Computed values

At the DFT (r2SCAN) level, a neutral In interstitial in Sr2Pd3InSn4 in P-4m2 (30-atom cell) shows a near-Fermi-level density of states (DOS, window half-width ≈ 0.4 eV) of 0.346 states/eV per atom.

At the optPBE-vdW level, a Cu$_\text{Cr}$ center in C5 Cr1 Mo3 W1 in Amm2, #38 (substitution level 1/5) shows a near-Fermi-level density of states (DOS, window half-width ≈ 0.4 eV) of 0.299 states/eV per atom.

According to HSE03, a Re$_\text{Mn}$ center in Cu4 Mn1 Pd1 in F$\bar{4}$3m, #216 (substitution level 1/4) has a near-Fermi-level density of states (DOS, window half-width ≈ 0.4 eV) of 0.344 states/eV per atom, a spin polarization near the Fermi level of -8.31 %, a total spin magnetic moment of the cell of 15.2 Bohr magnetons and a largest on-site spin moment of 4.496 Bohr magnetons.

According to DFT (PBEsol), Co2 Ga4 Mn1 in P4/mmm, #123 has a near-Fermi-level density of states (DOS, window half-width ≈ 0.4 eV) of 0.615 states/eV per atom and a largest on-site spin moment of 2.085 Bohr magnetons.

According to HISS, a V$_\text{Zr}^{0}$ center (16-fold site) in C2 Si1 Zr4 in P2$_{1}$/m, #11 (28 atoms per supercell) has a near-Fermi-level density of states (DOS, window half-width ≈ 0.4 eV) of 0.377 states/eV per atom.

At the HSE12s level, a Te$_\text{Se}^{0}$ center (site 2 of 2) in Pt3 S1 Se4 Te1 in P3, #143 (27 atoms per supercell) shows a near-Fermi-level density of states (DOS, window half-width ≈ 0.4 eV) of 0.142 states/eV per atom.

According to DFT (LDA), Al1 Au1 Ni1 Zr1 in P$\bar{6}$m2, #187 has a near-Fermi-level density of states (DOS, window half-width ≈ 0.4 eV) of 0.487 states/eV per atom.

At the DFT (PBEsol) level, La4Co2Sn5 in C2/m shows a near-Fermi-level density of states (DOS, window half-width ≈ 0.4 eV) of 0.791 states/eV per atom.

At the DFT (r2SCAN) level, a v$_\text{Zr}^{0}$ center in V3 W1 Zr2 in R$\bar{3}$m, #166 (24 atoms per supercell) shows a near-Fermi-level density of states (DOS, window half-width ≈ 0.4 eV) of 1.341 states/eV per atom.

According to BEEF-vdW, a Cu$_\text{Ag}$ center in Ag2 Au2 Sr1 in I4/mmm, #139 (substitution level 1/10) has a near-Fermi-level density of states (DOS, window half-width ≈ 0.4 eV) of 0.344 states/eV per atom.

At the r2SCAN+D3(BJ)+SOC level, a Te$_\text{Mo}$ center in cubic BaMoO$_{3}$ (doped with 25% tellurium) (remark: doubtful: the cell's symmetry or starting geometry may have kept it from a lower structure) shows a near-Fermi-level density of states (DOS, window half-width ≈ 0.4 eV) of 0.354 states/eV per atom.

At the DFT (LDA) level, a P$_\text{Bi}$ center in Bi1 In1 in P4/nmm, #129 (doped with 12.5% phosphorus) shows a near-Fermi-level density of states (DOS, window half-width ≈ 0.4 eV) of 0.334 states/eV per atom.

At the rMS-RPBEl level, a Pb$_\text{In}$ center in Au2 In1 Zn2 in I4/mmm, #139 (substitution level 1/5) shows a near-Fermi-level density of states (DOS, window half-width ≈ 0.4 eV) of 0.306 states/eV per atom.

At the DFT (LDA) level, a V$_\text{Te}^{0}$ center (site 4 of 4) in Nb1 Te4 W1 in P$\bar{3}$m1, #164 (48 atoms per supercell) (remark: doubtful: the cells may differ in a second way, such as a distortion that only some of them made, so their differences needn't come from the stated change) shows a near-Fermi-level density of states (DOS, window half-width ≈ 0.4 eV) of 0.372 states/eV per atom.

At the r2SCAN+SOC level, V11Pt in Immm shows a near-Fermi-level density of states (DOS, window half-width ≈ 0.4 eV) of 1.100 states/eV per atom.

According to OFR2, an O$_\text{N}$ center (site 3 of 4) in Hf6 N7 Zr1 in C2/m, #12 (substitution level 1/21) has a near-Fermi-level density of states (DOS, window half-width ≈ 0.4 eV) of 0.311 states/eV per atom.

At the DFT (r2SCAN) level, C1 Ge3 Si3 Sn1 in Pm, #6 shows a near-Fermi-level density of states (DOS, window half-width ≈ 0.4 eV) of 0.062 states/eV per atom.

At the DFT (PBEsol) level, Fe1 La2 O6 Zn1 in R$\bar{3}$, #148 shows a near-Fermi-level density of states (DOS, window half-width ≈ 0.4 eV) of 0.381 states/eV per atom, a spin polarization near the Fermi level of -97.19 % and a largest on-site spin moment of 1.639 Bohr magnetons.

At the hybrid DFT (HSE06) level, Al1 Au2 in Pnma, #62 shows a near-Fermi-level density of states (DOS, window half-width ≈ 0.4 eV) of 0.192 states/eV per atom.

At the DFT (r2SCAN) level, a Zn$_\text{In}^{0}$ center (site 1 of 3) in In4 La2 Mg1 Zn3 in P$\bar{4}$m2, #115 (30 atoms per supercell) shows a near-Fermi-level density of states (DOS, window half-width ≈ 0.4 eV) of 0.343 states/eV per atom.

At the hybrid DFT (HSE06) level, Au substituting for Cu in CuZrP2 in P4/nmm (1 in 8) shows a near-Fermi-level density of states (DOS, window half-width ≈ 0.4 eV) of 0.236 states/eV per atom.

According to vdW-DF-cx, ordered Sr$_{1.75}$Ca$_{0.25}$Ni in P1, #1 has a near-Fermi-level density of states (DOS, window half-width ≈ 0.4 eV) of 0.873 states/eV per atom.

At the r2SCAN+rVV10 level, Hf1 Ni3 Zr1 in Cmc2$_{1}$, #36 shows a near-Fermi-level density of states (DOS, window half-width ≈ 0.4 eV) of 0.902 states/eV per atom and a mixing energy relative to Zr$_{2}$Ni$_{3}$ and Hf$_{2}$Ni$_{3}$ in the Cmce structure of 1.318 meV/atom.

At the r2SCAN+D3(BJ)-ATM level, a neutral Al vacancy in Zr3RhCu2Al3 in P31m (27-atom cell) shows a near-Fermi-level density of states (DOS, window half-width ≈ 0.4 eV) of 0.674 states/eV per atom.